DFT results

amorphous InGaZnO4 with a low mass density of 5.53 g cm⁻³, Zn atom (bonded to 5 O at 1.88 to 2.47 Å), defect-free, quenched sample 3 by r2SCAN with semicore states (remark: such values missed their lab check; a learned potential made the glass) → ⁶⁷Zn quadrupolar coupling constant C_Q 21.5 MHz